{"formula": "NiAl", "sg": "Pm-3m", "case": "zinc impurity atoms dissolved, chemical-potential range limited by precipitation of the pure elements or by vacancies forming spontaneously, without other compounds as competing phases", "xc": "RPBE on r²SCAN geometries", "remark": "the same calculation in r2SCAN missed its lab check; this route is in doubt", "equilibrium Ea for Ni-vacancy-assisted diffusion from the ground-state site, Ni-rich [eV]": 5.32, "Q (V_Al mechanism, equilibrium, Ni-rich, from the most stable site) [eV]": 2.53, "Q (V_Ni mechanism, equilibrium, Al-rich, from the most stable site) [eV]": 2.41, "equilibrium Ea for Al-vacancy-assisted diffusion from the ground-state site, Al-rich [eV]": 3.78}